Simulation summary

Q: What does r2SCAN+rVV10 give for tetrakis(dimethylamido)hafnium adsorbed on a full inhibitor layer of 1-octanethiol (bound by OctSH + OH* → C8H17S* + H2O; 4.2 per nm²), less one molecule per cell, on amorphous HfO2 with 6.7 OH/nm² (cell footprint 1.19 nm²) (remark: one patch of a glass that a learned potential made)?
A: The shortest H···H distance between the molecule and an inhibitor is 2.21 Å, the vertical distance of the precursor's Hf above the undisturbed layer's highest heavy atom is 0.8 Å and the sum of the Bader net atomic charges over the adsorbed molecule is 0.02 e.

Task: estimate the transition-state theory on r2SCAN+rVV10 result for bis(acetylacetonato)dioxomolybdenum adsorbed on a full inhibitor layer of bis(dimethylamino)dimethylsilane (bound by SiMe2(NMe2)2 → SiC4H12N* + C2H6N*; 1.3 per nm²), less one molecule per cell, on W(110) (clean surface) (cell footprint 1.48 nm²) (remark: not checked against measurements; with estimated vibrations).
Answer: molecular desorption activation energy from the local Arrhenius slope at 250 °C 6.27 eV, log10 of the prefactor of molecular desorption in s⁻¹ at 250 °C 22.9, log10(k_des/s⁻¹) for molecular desorption at 150 °C -51.9, log10(k_des/s⁻¹) for molecular desorption at 250 °C -37.5 and log10(k_des/s⁻¹) for molecular desorption at 350 °C -27.9

Task: estimate the rev-vdW-DF2//r2SCAN+rVV10 result for the reaction Mn(EtCp)2 → Mn(EtCp)* + EtCp* (Mn(EtCp)2 = bis(ethylcyclopentadienyl)manganese) on clean TiN(100) surface (cell footprint 1.16 nm²) (remark: r2SCAN+rVV10 missed its lab check on barriers; a higher saddle may lie on the way; a lower path may exist; a structure isn't fully relaxed; crowded by its periodic images; the adsorbed molecule has a nearly broken bond).
Answer: E_a from the adsorbed state -0.10 eV

Q: What does ωB97M-V//r2SCAN+rVV10 give for the reaction Co(CO)2* + H2 → Co(CO)(H2)* + CO (with the co-reactant's H-H bond parted) on methylated amorphous SiO2 (a model of SiOCH), with 2.8 Si-CH3 and 1.4 OH per nm², carrying the product of O-H* + CoCp(CO)2 → O-Co(CO)2* + CpH (cell footprint 1.45 nm²) (remark: not checked against measurements; a structure isn't fully relaxed; one patch of a glass that a learned potential made; the slab may have a lower form)?
A: The ΔE_rxn (separated reactants → separated products) is 0.84 eV.